First-principles data

ωB97M(2) with measured sublimation enthalpies and rev-vdW-DF2's formation energy of the solid run on reaction 2 Ni(PF3)4(g) + SiCl4(g) + 2 H2(g) → Ni2Si(s) + 8 PF3(g) + 4 HCl(g) (remark: the same calculation in ωB97M-V missed its lab check) finished: reaction enthalpy at 298 K = 8.80 eV
ωB97M(2) with measured sublimation enthalpies and rev-vdW-DF2's formation energy of the solid run on deposition of TiSi2(s) from TiF4(g) and 8 SiH3Cl(g), releasing 4 SiCl2(g), 2 SiF2(g) and 12 H2(g) (remark: the same calculation in ωB97M-V missed its lab check) finished: reaction enthalpy at 298 K = 6.66 eV
CCSD(T) with measured sublimation enthalpies and rev-vdW-DF2's formation energy of the solid run on reaction 7/4 TiI4(g) + 1/2 Si2Cl6(g) + 7/2 H2(g) → TiSi(s) + 3/4 TiCl4(g) + 7 HI(g) finished: reaction enthalpy at 298 K = 4.34 eV
ωB97M(2) with measured sublimation enthalpies run on reaction 2 AlH3(N(CH3)3)(g) + 2 MoOCl4(g) → Mo(s) + MoO2Cl2(g) + 2 AlCl3(g) + 2 N(CH3)3(g) + 3 H2(g) (remark: the same calculation in ωB97M-V missed its lab check) finished: reaction enthalpy at 298 K = -6.50 eV